Computed values

We ran r2SCAN on an O atom (bonded to 2 In and 2 Zn; 3.87 Å from the defect) at an O vacancy holding two H (charge +2; as one H on metal and a hydroxyl; the missing O was bonded to 2 In and 1 Zn; nearest metals Zn at 1.9 Å, In at 2.0 Å, In at 2.3 Å, In at 3.2 Å and In at 3.4 Å) in a-InZnO (In:Zn = 1:1) (remark: not checked against measurements; a learned potential made the glass; without the cell's charged background, about 0.2 eV higher per unit of positive charge; with the core hole its sign may differ) and found that its ΔE$_{B}$(O 1s, initial state) with respect to the pristine-film O average is -0.53 eV and its ΔE$_{B}$(O 1s, initial state) with respect to the same site in the defect-free cell is -0.07 eV.
When a wurtzite-structured AlN(0001) thin film with titanium-terminated TiB$_{2}$(0001) top and bottom electrodes shorted together (t$_{FE}$ = 8 cation layers, TiB$_{2}$ (AlB$_{2}$ type) strained to match the FE, single domain, abrupt metal/FE interfaces) is calculated with PBEsol in Quantum ESPRESSO on r²SCAN+rVV10 geometries (remark: the same calculation in HSE06 missed its lab check), the Schottky barrier for electrons Φ$_{Bn}$ (P away from the contact) is 0.35 eV, the E$_{C}$ − E$_{F}$ at the interface that the polarisation points towards is 2.23 eV, the hole Schottky barrier height with polarization pointing away from the interface is 3.91 eV and the Φ$_{p}$ (P pointing toward the interface) is 2.02 eV.
When wurtzite GaN with 16.7% Nd on the cation sublattice (stress-free, one Ga$_{40}$Nd$_{8}$N$_{48}$ SQS, most favourable unconstrained ferroelectric reversal path identified in a cell of 48 f.u.) is calculated with r²SCAN+rVV10 (remark: not checked against measurements), the ferroelectric switching barrier is 82.9 meV per formula unit.
When H$_{2}$ on amorphous Al$_{2}$O$_{3}$ with 7.2 OH/nm² (intact molecule, surface coverage 0.90 nm^-2) is calculated with ωB97M-V//r²SCAN+rVV10 (remark: not checked against measurements; one small patch, and a learned potential made the glass; the surface is metastable, as it has a lower form), the ΔE$_{ads}$ (negative means binding) is -0.15 eV.
We ran optB88-vdW//rev-vdW-DF2 on the reaction Al(acac)(CH3)* → Al(CH3)* + acac* on Al/Sc-terminated Al3Sc(111) (acac: acetylacetonate) (remark: this method puts whole depositions too far uphill) and found that its reaction energy relative to isolated adsorbed species, without coadsorbate interactions is 0.20 eV.
When a vacuum-separated HfO$_{2}$ (100) slab containing 6 cation planes and constructed from the antipolar orthorhombic structure (space group Pbca) (hkl in the 10.0 × 5.2 × 5.0 Å cell setting, 2 HF/26 Å² adsorbed on each face) is calculated with r²SCAN+rVV10 (remark: not checked against measurements), the surface stress f along the 5.04 Å cell axis (f > 0 for tension) is -1.18 N/m, the surface stress in the in-plane direction orthogonal to the 5.04 Å edge of the surface cell (positive values tensile) is -0.64 N/m and the absolute shear surface stress along the 5.04 Å lattice vector is 0.00 N/m.
When Zr segregant at the Ti-terminated Cu(111)/TiN(111) coincidence interface (solute on the most compressed Cu site, one per 0.66 nm², 4:3 cell match, 30° rotation, TiN strain -2.4% and -2.4%) is calculated with r2SCAN (remark: not checked against measurements; an idealized interface, with no sites tried inside the TiN), the segregation energy relative to a substitutional site in bulk Cu (negative = favorable segregation) is -0.07 eV.
When an O atom (bonded to 1 Ga and 3 Zn; 3.74 Å from the defect) at interstitial H (charge -1; as a hydroxyl; nearest metals Zn at 2.4 Å, Zn at 2.5 Å, Zn at 2.6 Å, Ga at 2.6 Å and Zn at 3.0 Å) in a-In–Ga–Zn–O with cation ratio In:Ga:Zn = 1:3:6 is calculated with HSE06 on r²SCAN geometries (remark: such values missed their lab check; a learned potential made the glass; metals trap two of the electrons, and in HSE06 such forms are almost never as stable as charge +1; includes a lasting rearrangement of the glass), the ¹⁷O NMR quadrupolar coupling parameter C_Q is 3.88 MHz.
We ran r2SCAN on a Ga atom (neighbours O at 1.83, 1.88, 1.93, 1.95 and 2.14 Å; nearest metal Ga at 2.91 Å; 3.73 Å from the defect) at interstitial H (charge 0; as a hydroxyl; nearest metals Ga at 2.2 Å, Ga at 2.6 Å, Ga at 2.7 Å, Ga at 2.7 Å and Ga at 2.7 Å) in amorphous Ga$_{2}$O$_{3}$ (a-Ga$_{2}$O$_{3}$) (remark: not checked against measurements; a learned potential made the glass; this method's Ga and In couplings were 30 to 70% too small in two measured radicals; the isotropic part lacks core polarization; this form is never the stable one in HSE06) and found that its ⁶⁹Ga isotropic HFC constant is -19.1 MHz, its smallest-magnitude principal value of the ⁶⁹Ga hyperfine tensor is -18.8 MHz, its gallium-69 principal hyperfine parameter A of intermediate magnitude is -18.9 MHz and its ⁶⁹Ga hyperfine tensor eigenvalue of greatest magnitude is -19.5 MHz.
When the reaction Si3H8* → SiH3SiH2SiH2* + H* on Si-terminated PtSi(011) (axes b < a < c) is calculated with optB88-vdW//rev-vdW-DF2 (remark: the same calculation in rev-vdW-DF2 missed its lab check), the activation energy from the adsorbed reactant is 0.37 eV and the apparent activation barrier, referenced to the gas-phase reactant is -0.22 eV.
When the gas-phase dissociative ionization e⁻ + SnEt3Cl → SnEt3⁺ + Cl + 2 e⁻ is calculated with r²SCAN-D4//ωB97X-D3(BJ) (remark: not checked against measurements), the 0 K thermochemical threshold energy is 10.41 eV.
When a Ga atom (bonded to 5 O; 3.76 Å from the defect) at an O vacancy (charge +2; the missing O was bonded to 2 Ga and 1 Zn; nearest metals Ga at 1.8 Å, Zn at 2.0 Å, Ga at 2.1 Å, Ga at 3.3 Å and Ga at 3.7 Å) in InGaZnO$_{4}$ in a low-density amorphous state at 5.53 g/cm³ is calculated with HSE06 on r²SCAN geometries (remark: such values missed their lab check; a learned potential made the glass), the ⁷¹Ga QCC (C_Q) is 18.4 MHz.